Calculations on layered hexagonal (held flat) Al0.83Sc0.17N with La on 2.08% of the cation sites (stress-free, one quasi-random Al39Sc8LaN48 cell) with HSE06 on r²SCAN+rVV10 geometries (remark: this method missed its lab check) yield a calculated band gap (counting any defect levels) of 3.42 eV.

Calculations on polar orthorhombic (Pca21) ZrO2 with Sr on 6.25% of the cation sites and compensating vacancies on 3.12% of the O sites ((001) film at -2% biaxial strain, one quasi-random Zr30Sr2O62 cell) with DFT-LDA (remark: not checked against measurements) yield a calculated band gap (counting any defect levels) of 3.53 eV.

Calculations on m-ZrO2 (P21/c) with Ge on 6.25% of cation sites, layered dopant ordering in contiguous cation planes normal to the polar-phase c axis (stress-free, Zr30Ge2O64 cell) with DFT-LDA (remark: not checked against measurements) yield a calculated band gap (counting any defect levels) of 3.37 eV.

Calculations on rutile TiO2 ((111) film clamped to the lattice of WO2, space group C2/c) with DD-PBE0 on r²SCAN+rVV10 geometries (remark: not checked against measurements) yield a calculated band gap of 3.42 eV.

Calculations on ZrO2 in the tetragonal P42/nmc structure with Er replacing 6.25% of the cations, charge-balanced by vacancies on 1.56% of the O sites (clamped to the polar phase's (111) plane at 0% biaxial strain, in its own lowest orientation, one quasi-random Zr30Er2O63 cell) with r²SCAN+rVV10 (remark: not checked against measurements; 4f levels left out) yield a calculated band gap (counting any defect levels) of 4.53 eV.

Calculations on rocksalt-structured Al0.83Sc0.17N with substitutional In at a cation fraction of 8.33% (stress-free, one quasi-random Al36Sc8In4N48 cell) with r²SCAN+rVV10 (remark: the same calculation in HSE06 missed its lab check) yield a calculated band gap (counting any defect levels) of 2.70 eV.

Calculations on polar orthorhombic (Pca21) HfO2 ((001) film at -3% biaxial strain, uniform polarization reversal with oxygen crossing the cation planes, through Pbcm) with HSE06 on r²SCAN+rVV10 geometries yield a calculated band gap (at the transition state) of 5.62 eV.

Calculations on wurtzite ZnO with Na on 4.17% of the cation sites and Al on 4.17% of the cation sites (stress-free, one quasi-random Zn44Na2Al2O48 cell) with r²SCAN+rVV10 (remark: the same calculation in HSE06 missed its lab check) yield a calculated band gap (counting any defect levels) of 1.26 eV.

Calculations on polar orthorhombic (Pca21) Hf0.5Zr0.5O2 with Ga on 6.25% of the cation sites and compensating vacancies on 1.56% of the O sites ((001) film at 0% biaxial strain, one quasi-random Hf15Zr15Ga2O63 cell, lowest unconstrained path found for polarization reversal in 32 formula units) with HSE06 on r²SCAN+rVV10 geometries yield a calculated band gap (at the transition state) of 5.14 eV.

Calculations on polar orthorhombic (Pca21) Hf0.5Zr0.5O2 with Sc on 6.25% of the cation sites and compensating vacancies on 1.56% of the O sites ((111) film at -1% biaxial strain, one quasi-random Hf15Zr15Sc2O63 cell, uniform polarization reversal with the polar and spacer layers swapping roles) with HSE06 on r²SCAN+rVV10 geometries yield a calculated band gap (at the transition state) of 5.44 eV.

With HSE06 on r²SCAN+rVV10 geometries, we obtain for rutile TiO2 with 1 Er for Ti and 1 interstitial H in 8 formula units (lowest arrangement found, stress-free, space group P1) (remark: not checked against measurements; 4f levels left out) a calculated band gap of 3.77 eV.

With DFT-LDA, we obtain for (Ta, N)-codoped ZrO2 in the antipolar Pbca structure (3.12% cation and 1.56% anion substitution, respectively) (stress-free, one quasi-random Zr31TaO63N cell) (remark: not checked against measurements) a calculated band gap (counting any defect levels) of 3.49 eV.

Calculations on Hf0.5Zr0.5O2 in the tetragonal P42/nmc structure with Lu replacing 6.25% of the cations, charge-balanced by vacancies on 1.56% of the O sites (stress-free, one quasi-random Hf15Zr15Lu2O63 cell) with GGA-PBEsol (remark: not checked against measurements) yield a calculated band gap (counting any defect levels) of 3.98 eV.

With HSE06 on r²SCAN+rVV10 geometries, we obtain for wurtzite AlN with Mg on 2.08% of the cation sites and O on 2.08% of the anion sites (stress-free, one quasi-random Al47MgN47O cell, uniform polarization reversal through the layered hexagonal structure) a calculated band gap (at the transition state) of 4.60 eV.

With HSE06 on r²SCAN+rVV10 geometries, we obtain for (Y, Nb) co-doped monoclinic HfO2 (P21/c) with 6.25% Y and 6.25% Nb on the cation sites (clamped to the polar phase's (001) plane at +2% biaxial strain, in its own lowest orientation, one quasi-random Hf28Y2Nb2O64 cell) (remark: not checked against measurements) a calculated band gap (counting any defect levels) of 4.50 eV.

Calculations on Zn-Ta co-doped h-BN-like AlN (8.33% Zn, 4.17% Ta of cation sites), constrained to be planar (stress-free, one quasi-random Al42Zn4Ta2N48 cell) with DFT-LDA (remark: the same calculation in HSE06 missed its lab check) yield a calculated band gap (counting any defect levels) of 1.74 eV.